DFT results

According to PET-MAD-S 1.6 (machine-learned potential), a neutral Cu antisite on the Pd site (next to 2 Cu, 3 In and 7 Pd) in monoclinic Pd4CuIn (C2/m) (36-atom cell, from the pure elements) has a formation energy of 0.31 eV.

At the r2SCAN level, a neutral H interstitial in Hf6O (R-3) (28-atom cell, O-rich) shows a formation energy of -0.26 eV.

According to MACE-MPA-0 (machine-learned potential), a neutral In-site vacancy (site 3 of 4) in monoclinic In4Al3AsSb6 (Cm) (42-atom cell, from the pure elements) has a formation energy of 1.40 eV.

According to vdW-DF2, a neutral As-site vacancy (site 1 of 3) in tetragonal Ba2AgCu3As4 (P-4m2) (30-atom cell, from the pure elements) (remark: doubtful: it includes the strain energy of another functional's geometry) has a formation energy of -0.18 eV.

At the PBEsol level, a neutral Ti-site vacancy (next to 6 Al, 2 Cu and 4 Ti) in orthorhombic Ti6CuAl5 (Cmmm) (36-atom cell, from the pure elements) shows a formation energy of 2.11 eV.

According to r2SCAN, a neutral Ru antisite on the Ti site (site 1 of 3) in hexagonal Ti6RuAlC4 (P-6m2) (48-atom cell, from the pure elements) has a formation energy of 1.25 eV.

At the PET-OMAD-S (machine-learned potential) level, neutral interstitial N in triclinic Ag7Al (P-1) (24-atom cell, Ag-rich) shows a formation energy of 1.84 eV.

According to r2SCAN+SOC, a neutral Mo-site vacancy (site 3 of 3) in rhombohedral TiMo7 (R-3m) (32-atom cell, Ti-rich) (remark: doubtful: it includes the strain energy of another functional's geometry) has a formation energy of 3.89 eV.

According to TM, a neutral Mn antisite on the Zn site in triclinic ZnMnSiO5 (P-1) (32-atom cell, from the pure elements) (remark: not the ground state; doubtful: it includes the strain energy of another functional's geometry) has a formation energy of -0.19 eV.

At the PET-OMat-S (machine-learned potential) level, a neutral Sc-on-Sb antisite in Ba2Sc2Sb2P (I4/mmm) (35-atom cell, from the pure elements) shows a formation energy of 3.83 eV.

According to PBEsol, a neutral Ga vacancy in ScGaN2 (C2/m) (32-atom cell, from the pure elements) has a formation energy of 5.15 eV.

At the rMS-RPBEl level, a neutral Te-site vacancy (site 4 of 5) in triclinic Mo3VS3Te5 (P1) (24-atom cell, from the pure elements) (remark: doubtful: it includes the strain energy of another functional's geometry) shows a formation energy of 1.78 eV.